tetragonal germanium disulfide (GeS2) (I-42d), at 2 GPa | GGA-PBEsol | lowest ω_opt(Γ) (< 0 if imaginary) 97.70 cm^-1 | average κ_L at 300 K 4.389 W/m·K | lattice thermal conductivity perpendicular to the c axis at 300 K 3.361 W/m·K | c-axis phonon thermal conductivity κ_ph at T = 300 K 6.446 W/m·K | average κ_L at 300 K (isotopically pure) 4.506 W/m·K
rhombohedral Sc2In2YN5 (R-3m) | r2SCAN meta-GGA | directional harmonic mean hole mass ⟨1/m_h*⟩⁻¹ 0.435 m₀
tetragonal SrNiZnGe2 (I4mm) | AM05 | calculated VBM–CBM gap 0.00 eV
rhombohedral ordered GaP0.4As0.4Sb0.2 (R3m), at 6 GPa | PET-OMat-S+D3(BJ) (machine-learned potential) (remark: without LO-TO splitting) | top zone-centre optical mode 391 cm^-1